1. one Re atom on free-standing monolayer h-BN with a divacancy: HSE06+rVV10 on r2SCAN+rVV10 geometries (remark: the same calculation in r2SCAN+rVV10 missed its lab check; a second code binds it more weakly) E_ads at the most favorable site, referenced to the isolated atom, positive for binding 8.63 eV, energy of the transition state for crossing the sheet, with the free atom as zero -7.88 eV
2. one Sc atom on free-standing graphene with a divacancy whose 4 rim atoms are replaced by O: rev-vdW-DF2 on r2SCAN+rVV10 geometries (remark: the same calculation in r2SCAN+rVV10 missed its lab check) E_ads at the most favorable site, referenced to the isolated atom, positive for binding 4.54 eV, energy of the transition state for crossing the sheet, with the free atom as zero -3.30 eV, energy of the lowest-energy site referenced to the adatom on the pristine sheet -2.99 eV, ΔETS for passing through the sheet (ref. adatom on pristine sheet) -1.75 eV
3. one hafnium atom on free-standing monolayer 1H-TaS2 with one tantalum vacancy: r2SCAN+rVV10 on rev-vdW-DF2 geometries (remark: this method missed its lab check; noisy, as this method makes the sheet falsely magnetic) E_ads at the most favorable site, referenced to the isolated atom, positive for binding 13.29 eV, energy of the transition state for crossing the sheet, with the free atom as zero -9.16 eV, energy of the lowest-energy site referenced to the adatom on the pristine sheet -6.26 eV, ΔETS for passing through the sheet (ref. adatom on pristine sheet) -2.14 eV
4. single Ti atom on unsupported monolayer hexagonal BN with one B vacancy at 6% equibiaxial tensile strain: r2SCAN+rVV10 (remark: this method missed its lab check) E_ads at the most favorable site, referenced to the isolated atom, positive for binding 12.01 eV, energy of the transition state for crossing the sheet, with the free atom as zero -11.78 eV, energy relative to bulk Ti at its deepest site -7.13 eV, E_f of the penetration transition state (μ_Ti = bulk Ti) -6.91 eV
5. one W atom on free-standing monolayer 1H-MoSe2 with a vacancy of one Mo and all its six Se neighbours: RPBE on r2SCAN+rVV10 geometries (remark: the same calculation in r2SCAN+rVV10 missed its lab check; the empty opening is metastable) E_ads at the most favorable site, referenced to the isolated atom, positive for binding 8.51 eV, energy of the transition state for crossing the sheet, with the free atom as zero -7.54 eV, energy of the lowest-energy site referenced to the adatom on the pristine sheet -7.53 eV, ΔETS for passing through the sheet (ref. adatom on pristine sheet) -6.56 eV
6. Rh (space group Fm-3m), C–C interstitial–interstitial complex, 108-site supercell, pair separation 4.07 Å, 1 common host neighbor, each C coordinated by 6 Rh: PBEsol on rescaled r2SCAN geometries (remark: not checked against measurements) binding energy of the complex (positive if association is favoured) -0.334 eV
7. Cu (space group Fm-3m), substitutional-interstitial Mg-O pair (Mg on the Cu site), 108-site supercell, pair separation 1.90 Å, 4 common host neighbors, O coordinated by 5 Cu: RPBE on rescaled r2SCAN geometries (remark: not checked against measurements) binding energy of the complex (positive if association is favoured) 0.731 eV
8. one Mo atom on free-standing monolayer 1H-MoSe2 with one Se vacancy in the upper face: RPBE on r2SCAN+rVV10 geometries (remark: the same calculation in r2SCAN+rVV10 missed its lab check) E_ads at the most favorable site, referenced to the isolated atom, positive for binding 3.22 eV, energy of the lowest-energy site referenced to the adatom on the pristine sheet -2.75 eV